First-principles data

[r²SCAN+SOC] Heusler ZrAu2In: density of electronic states g(E) within roughly 0.4 eV on either side of the Fermi level = 0.332 states/eV per atom
[DD-PBE0] TlSnGaF6 (space group P3, trigonal), Ag substituting for Sn (Ag_Sn), 1 out of 6: computed highest occupied to lowest unoccupied eigenvalue gap = 3.656 eV, net μ_spin per cell = 1 Bohr magnetons, highest spin moment of any atom = 0.247 Bohr magnetons
[r²SCAN+D3(BJ)-ATM] Mg3Pt2PdGa3 (space group P31m), neutral Ga vacancy, 27-atom cell, from the pure elements: energy of formation = 1.43 eV
[DFT (PBEsol)] Na3VBr6 (space group C2), (100) surface, 13.4 Å film: density of electronic states g(E) within roughly 0.2 eV on either side of the Fermi level = 0.731 states/eV per atom, electron spin polarization in an energy window around E_F = 100 %, highest spin moment of any atom = 2.040 Bohr magnetons
[PET-OMAD-S (machine-learned potential)] Pt9CuIn2 (space group P4/mmm, tetragonal), neutral interstitial C atom (C_i), 24-atom supercell, elemental reference states: energy of formation = 1.27 eV
[WC] K2AuBr4 (space group P4/mmm, tetragonal), Ca substituting for K (Ca_K), 1 out of 8 (remark: doubtful: it includes the strain energy of another functional's geometry): substitutional energy = -1.67 eV
[BEEF-vdW] Ru3CuAl6 (space group C2, monoclinic), Mn substituting for Cu (Mn_Cu), 1 out of 4: density of electronic states g(E) within roughly 0.4 eV on either side of the Fermi level = 0.363 states/eV per atom
[SevenNet-0 (machine-learned potential)] Ti2In (space group P6_3/mmc, hexagonal), (11-20)-oriented surface, 9.4 Å thick: surface energy = 1.37 J/m²
[r²SCAN+SOC] Mo2Rh2Pt5 (space group C2/m, monoclinic) (remark: doubtful: it includes the strain energy of another functional's geometry): heat of formation = -0.26 eV/atom
[r²SCAN+SOC] WMoS3Se, neutral vacant S site (Va_S) (site 3 of 3) in a sheet, 36-atom supercell, elemental reference states (remark: doubtful: it includes the strain energy of another functional's geometry): energy of formation = 3.10 eV
[PBEsol+D3(BJ)] Na2AgCl3 (space group Immm, orthorhombic) (remark: doubtful): hole conductivity effective mass (directional harmonic mean) = 1.492 m_e
[TM] Zr2Pt2GaAl (space group P-6m2), neutral Al vacancy, 36-atom cell, from the pure elements (remark: doubtful: it includes the strain energy of another functional's geometry): energy of formation = 2.71 eV
[DFT (r2SCAN)] Li3Nb2VCo3Al3 (space group Cc, monoclinic): atomic volume = 12.9 Å³/atom
[DFT (r2SCAN)] Cs2RuCl6 (space group Fm-3m, cubic): magnetization M = 0.22 μB per atom
[DFT (PBEsol)] Pd12AuBi3 (space group P4/mmm), Ni substituting for Pd (site 2 of 5), 1 in 24: density of electronic states g(E) within roughly 0.4 eV on either side of the Fermi level = 0.550 states/eV per atom
[DFT (r2SCAN)] ZrCo4P2 (space group P42/mnm), (001) surface, 7.0 Å film: density of electronic states g(E) within roughly 0.2 eV on either side of the Fermi level = 0.434 states/eV per atom, electron spin polarization in an energy window around E_F = -49.41 %, highest spin moment of any atom = 1.644 Bohr magnetons
[DFT (r2SCAN)] CoNi2 (space group Immm, orthorhombic): density of electronic states g(E) within roughly 0.2 eV on either side of the Fermi level = 0.785 states/eV per atom, mean Fermi velocity ⟨v_F⟩ = 3.651 10⁵ m/s, electron spin polarization in an energy window around E_F = -65.70 %, highest spin moment of any atom = 1.950 Bohr magnetons
[SevenNet-l3i5 (machine-learned potential)] BaLaAgS3 (space group C2/m, monoclinic), neutral vacant Ag site (Va_Ag), 36-atom supercell, elemental reference states: energy of formation = 0.14 eV
[v2-sregTM] TaWGe (space group P-62m, hexagonal), (10-10)-oriented surface, 12.2 Å thick: density of electronic states g(E) within roughly 0.2 eV on either side of the Fermi level = 0.537 states/eV per atom
[DFT (PBEsol)] AgIn2SbTe2 (space group I-4m2, tetragonal): K_0 = 44 GPa
[DFT (r2SCAN)] LaSc2Ni (space group P4/mmm, tetragonal), (110)-oriented surface, 4.6 Å thick: surface energy = 0.96 J/m²
[HSE12s] La2Pd3AuAs4 (space group P-4m2, tetragonal), neutral vacant La site (Va_La), 30 atoms/cell: density of electronic states g(E) within roughly 0.4 eV on either side of the Fermi level = 0.309 states/eV per atom
[HISS] Ti3TaAl4 (space group C2/m, monoclinic), neutral interstitial H atom (H_i), 32 atoms/cell: density of electronic states g(E) within roughly 0.4 eV on either side of the Fermi level = 0.422 states/eV per atom
[hybrid DFT (HSE06)] CrTi2ZrN4 (space group R3m), O substituting for N (next to 3 Cr and 3 Ti), 1 in 16: density of electronic states g(E) within roughly 0.4 eV on either side of the Fermi level = 0.236 states/eV per atom, electron spin polarization in an energy window around E_F = -11.44 %, net μ_spin per cell = 8.139 Bohr magnetons, highest spin moment of any atom = 2.398 Bohr magnetons